With r2SCAN+rVV10, we obtain for Cl3 Hg1 Li1 in Cmc21, orthorhombic an absolute value of the nuclear quadrupole coupling constant of mercury of 261 MHz and a position of the highest-frequency peak in the mercury NQR spectrum of 136 MHz.
With r2SCAN+rVV10, we obtain for Ba2 Ga1 Ni1 in R3m, rhombohedral an absolute value of the nuclear quadrupole coupling constant of gallium of 26.0 MHz and a position of the highest-frequency peak in the gallium NQR spectrum of 13.2 MHz.
Calculations on Cl1 Hg1 La1 O2 in P21/m, monoclinic with r²SCAN yield an absolute value of the nuclear quadrupole coupling constant of mercury of 610 MHz and a position of the highest-frequency peak in the mercury NQR spectrum of 306 MHz.
Calculations on Au1 Cu2 Sc4 Zn1 in R-3m, rhombohedral with r²SCAN yield an absolute value of the nuclear quadrupole coupling constant of gold of 6.90 MHz and a position of the highest-frequency peak in the gold NQR spectrum of 3.45 MHz.